DFT results

Mg7Ti in P-6m2, -0.75% biaxial strain in the (0001) plane by EAM (force field) => energy relative to the unstrained cell 0.778 meV/atom, mean in-plane stress, positive in tension -0.784 GPa